Compound  Symmetry  Functional  Ideal polarisation reversal field (upper limit) [MV/cm]
BeGeN2  Pna21  DFT (r2SCAN)  52.4